tetragonal barium titanate, Fe on the Ba site by r2SCAN with HSE06 band edges (remark: the perfect host is probably unstable at 0 K; this method missed its lab check) → highest stable charge 2 e, lowest stable charge 0.00 e
alpha-quartz SiO2 (space group P3221), N on O's site next to P on Si's site, charge 0, C1 symmetry, local vibrational mode: the 3rd highest of 3, in a phonon gap by DFT (r2SCAN) → share of the mode's kinetic energy (on an O 1.57 Å from the defect's P, the higher in share of 2 such) 0.34, share of the mode's kinetic energy (on an O 1.57 Å from the defect's P, the lower in share of 2 such) 0.30, share of the mode's kinetic energy (on the defect's P) 0.14
amorphous Ga-Zn oxide (Ga:Zn = 1:5), O atom (of a hydroxyl; neighbours Zn at 2.05 Å (which has 4 O), Zn at 2.06 Å (3 O), Zn at 2.22 Å (4 O); H at 0.975 Å; 0.98 Å from the defect) at an O vacancy holding two H (charge +2; as one H on metal and a hydroxyl; the missing O was bonded to 4 Zn; nearest metals Zn at 2.1 Å, Zn at 2.2 Å, Zn at 2.3 Å, Zn at 2.8 Å and Zn at 3.7 Å) by LAK on r2SCAN geometries (remark: such values missed their lab check; a learned potential made the glass) → quadrupole coupling C_Q of ¹⁷O -5.86 MHz, field-gradient asymmetry η 0.15
non-crystalline HfO$_2$ with 6.7 surface OH groups per square nanometer, reaction O-[C3H9Si]* + Hf(NMe2)4 → O-Hf(NMe2)3* + [C3H9Si]NMe2 (Hf(NMe2)4 = tetrakis(dimethylamido)hafnium) at a full inhibitor layer of chlorotrimethylsilane (bound by SiMe3Cl + H* → SiC3H9* + HCl; 2.5 per nm²), 1.19 nm² surface unit cell by r2SCAN+rVV10 (remark: not checked against measurements; an unconfirmed saddle; one patch of a glass that a learned potential made; other bonds change too) → transition-state energy (relative to the separated reactants) 0.83 eV, activation barrier (from the adsorbed state) 1.74 eV
hydroxyl-terminated α-Al$_2$O$_3$(0001) at a bridging OH coverage of 15.3 nm⁻², Cl atom (bonded to Al; accepting 2 H bonds from O) of intact adsorbed AlCl, at a coverage of 0.73/nm² by HSE06 ΔSCF on r2SCAN+rVV10 geometries (remark: not checked against measurements; partly dissociated, with a bond stretched by over 18%) → core-level Cl 2p3/2 binding-energy shift (relative to Cl bonded to Al in gaseous aluminium monochloride) -3.87 eV
SrTiO$_3$–LaAlO$_3$ perovskite superlattice with (110) orientation, alternating 3 and 1 cation planes, zero stress by HSE06 on r2SCAN+rVV10 geometries (remark: not checked against measurements) → energy relative to 0.75 perovskite SrTiO3 + 0.25 perovskite LaAlO3 41.7 meV per formula unit
neutral Mg atom interacting with a neutral Pt atom in vacuum, lowest state found, head-on (180° c.m. scattering), c.m. energies by scalar-relativistic Hartree-Fock (remark: not checked against measurements; lacks spin-orbit coupling, which matters here) → distance of closest approach (at 1 eV) 1.974 Å, distance of closest approach (at 3 eV) 1.794 Å, distance of closest approach (at 10 eV) 1.552 Å, distance of closest approach (at 30 eV) 1.299 Å, distance of closest approach (at 100 eV) 1.025 Å
interstitial O in amorphous InGaZnO4 of low density (5.53 g/cm³), at a site where it rests at charge 0 as a peroxide ion, with O bonded to Zn at 1.89 Å, In at 2.10 Å, and O bonded to Ga at 1.88 Å, Zn at 2.13 Å by hybrid DFT (HSE06) (remark: a learned potential made the glass; not checked against measurements, and a related check on crystals missed; a single hole may be bound too weakly; one site in one model; includes a lasting rearrangement of the glass) → effective correlation energy U -0.73 eV
gaseous RhO(OH)2, name: dihydroxooxorhodium by binary-encounter-Bethe (BEB) theory on Hartree-Fock orbitals with an ωB97M-V threshold (remark: not checked against measurements; Hartree-Fock's electronic state may differ from DFT's) → electron-impact ionization rate coefficient (Maxwellian electrons, kT = 2 eV) 9.8e-17 m³/s, electron-impact ionization rate coefficient (Maxwellian electrons, kT = 3 eV) 9.7e-16 m³/s, electron-impact ionization rate coefficient (Maxwellian electrons, kT = 5 eV) 7.7e-15 m³/s, electron-impact ionization rate coefficient (Maxwellian electrons, kT = 10 eV) 4.8e-14 m³/s
ZrO$_2$:Y (6.25 cat%) in the monoclinic P21/c phase with compensating V_O on 1.56% of sites, in-plane lattice fixed to the polar phase's (001) plane at +2% biaxial strain, most stable orientation of this phase, one Zr$_{30}$Y$_2$O$_{63}$ special quasirandom structure by r2SCAN+rVV10 → mean Born effective charge of Y 3.93 e, mean Born effective charge of Zr 5.26 e, mean Born effective charge of O -2.63 e
bare Ru(0001) slab, C atom (in C2H5; bonded to 2 H and C, and to 2 Ru of the surface) of reacted GaEt3 (split into C2H5Ga (on Ru) and 2 × C2H5 (on Ru)), at a coverage of 0.99/nm² by r2SCAN ΔSCF on r2SCAN+rVV10 geometries (remark: not checked against measurements; other products may be lower) → core-level C 1s binding-energy shift (relative to C bonded to 2 H, C and Ga in gaseous GaEt3, after adding the adsorbate-free surface's work function) -0.39 eV, initial-state part of the C 1s shift (relative to C bonded to 2 H, C and Ga in gaseous GaEt3, after adding the adsorbate-free surface's work function) 2.49 eV, final-state (screening) part of the C 1s shift (relative to C bonded to 2 H, C and Ga in gaseous GaEt3, after adding the adsorbate-free surface's work function) -2.88 eV
Cl-atom loss on electron ionization of gaseous ZrCl$_2$(OH) (products: ZrCl(OH)⁺ + Cl + 2 e⁻) by PBE0-D3(BJ)//ωB97X-D3(BJ) (remark: not checked against measurements) → thermochemical threshold energy at 0 K 11.99 eV
reaction Ir(acac)(CO)2* → Ir(CH3C(O)CHC(CH2)O)(CO)2* + H* on Al/Ir-terminated IrAl(110), acac: acetylacetonate by optB88-vdW//rev-vdW-DF2 (remark: this method puts whole depositions too far uphill) → reaction energy (each species adsorbed separately) -0.47 eV
the gas-phase reaction SiH3(SMe) → SiH3 + SMe by CCSD(T)//PBE0-D3(BJ) (remark: not checked against measurements) → bond dissociation enthalpy at 298 K 345.7 kJ/mol
SiH2I2 adsorbed on bare bixbyite Y2O3(111), coverage 0.52 per nm², intact by rev-vdW-DF2//r2SCAN+rVV10 (remark: not checked against measurements; at best metastable, as a reacted form is lower in r2SCAN+rVV10) → adsorption energy (negative if bound) -0.59 eV
a free-standing (011) film of 8 cation layers cut from polar orthorhombic (Pca21) ZrO2, polar axis c, with 5 H2O taken up on each face per 38 Å² cell by r2SCAN+rVV10 (remark: not checked against measurements) → mean Bader charge of H2O bound to no cations (at the polarization's negative face) -0.01 e, mean bond length of H2O bound to 1 cation (at the polarization's negative face) 2.32 Å, mean Bader charge of H2O bound to 1 cation (at the polarization's negative face) 0.01 e
gas-phase dissociative ionization e⁻ + AsH2(NMe2) → AsH2 + NMe2⁺ + 2 e⁻ by B2GP-PLYP-D3(BJ)//ωB97X-D3(BJ) (remark: not checked against measurements; a ground state's spin is unsure; the ion is taken intact, though it has a lower isomer) → thermochemical threshold energy at 0 K 11.09 eV
2×1-reconstructed clean Si(001) surface at +1.5% biaxial in-plane strain, reaction BH3(g) → BH2* + H* (dissociative adsorption) at the two atoms of one dimer (bare Si and bare Si), surface cell area 2.44 nm² by r2SCAN+rVV10 → zero-point correction to the activation barrier (from the adsorbed state) -0.05 eV, zero-point correction to the transition-state energy (relative to the separated reactants) 0.06 eV, zero-point correction to the adsorption energy before reaction 0.11 eV, zero-point correction to the reaction energy (from the separated reactants to the product) 0.07 eV
single Ru adatom on Co(0001) with 0.25 ML Si substituted into the top layer by r2SCAN+rVV10 (remark: not checked against measurements; the added element's arrangement is assumed) → hopping diffusion barrier in the easiest direction 0.188 eV
gas-phase dissociative ionization e⁻ + Ru(EtCp)Et(CO) → Ru(EtCp)(CO) + C2H5⁺ + 2 e⁻ by ωB97M-V//ωB97X-D3(BJ) (remark: not checked against measurements) → thermochemical threshold energy at 0 K 10.94 eV
gas-phase reaction HF + Si(OH)3(Si(OH)3) → SiH(OH)3 + SiF(OH)3, second reactant: a molecular model of an oxygen vacancy, which is an Si-Si bond; surface modeled: silica by transition-state theory with Eckart tunneling on ωB97M-V//ωB97X-D3(BJ) (remark: not checked against measurements) → log10 of the reaction probability per collision (100 °C, high-pressure limit) -18.7, log10 of the reaction probability per collision (200 °C, high-pressure limit) -15.7, log10 of the reaction probability per collision (300 °C, high-pressure limit) -13.8, log10 of the reaction probability per collision (400 °C, high-pressure limit) -12.4
polar Pca2₁ HfO$_2$ containing Mg on 3.12% of cation sites together with compensating O-site vacancies on 1.56% of O sites, fully relaxed, single Hf$_{31}$MgO$_{63}$ SQS by r2SCAN+rVV10 → effective coordination number of Mg 5.6, mean bond length of Mg 2.105 Å, effective coordination number of Hf 6.7, mean bond length of Hf 2.128 Å, effective coordination number of O 3.4, mean bond length of O 2.127 Å
wurtzite indium nitride (space group P6$_3$mc, no. 186), interstitial O by DD-RSH-CAM (remark: a charge may not be stable; a lower state may be missing; a further charge may be stable; this method missed its lab check) → highest stable charge 2 e
wurtzite gallium nitride (space group P6$_3$mc, no. 186), As–vacancy complex (As$_{N}$–V$_{N}$), charge 0, spin 1/2, about Cs symmetry, nucleus: Ga with 2 N at 1.96 to 1.97 Å, 1 As at 2.31 Å and 1 Ga at 2.61 Å, 3.15 Å from the atom with the most spin by PBEsol on HSE06 geometries → quadrupole coupling eQVzz/h of ⁶⁹Ga 13.8 MHz, net spin on the atom (in its Voronoi cell) 0.133 electrons